Simulation summary

Task: estimate the HSE06 hybrid DFT result for vanadium (V, which isn't a vacancy) on Sr's site in cubic SrTiO3 [Pm-3m].
Answer: distance from the V atom to its nearest neighbour, O (charge 0) 2.02 Å and displacement of the V atom from the lattice site (charge 0) 0.91 Å

Q: What does DD-RSH-CAM give for vanadium (V, which isn't a vacancy) on Ti's site in Pb2ZrTiO6 [R3m] (remark: this charge state isn't settled)?
A: The distance from the V atom to its nearest neighbour, O (charge +1) is 1.72 Å, the displacement of the V atom from the lattice site (charge +1) is 0.06 Å, the distance from the V atom to its nearest neighbour, O (charge 0) is 1.68 Å, the displacement of the V atom from the lattice site (charge 0) is 0.08 Å, the distance from the V atom to its nearest neighbour, O (charge -1) is 2.01 Å and the displacement of the V atom from the lattice site (charge -1) is 0.10 Å.